First-principles data

Formula & Symmetry & Method & Drude plasma frequency [eV] & Square root of the mean-square Fermi velocity [×10⁵ m/s] & Bulk resistivity × electron mean free path [×10⁻¹⁶ Ω m²] & Smallest principal plasma frequency [eV] & Maximum plasma energy ħω_p [eV] & Product of resistivity and electron mean free path along the most favourable axis [×10⁻¹⁶ Ω m²] \\
\hline
YScS2 & R3m & DFT (r2SCAN) & 1.82 & 3.45 & 53.7 & 1.43 & 1.99 & 45.8 \\